Simulation summary

GGA-PBEsol gives MnPt7Si2 in I4/mmm a N(E) within ~0.2 eV of EF of 0.439 states/eV per atom, a spin polarisation near the Fermi level of 9.70 % and a largest atomic spin magnetic moment of 3.756 μB.